Computed values

We ran HSE06 on YScAuIn (F-43m, #216) and found that its calculated band gap is 0.00 eV.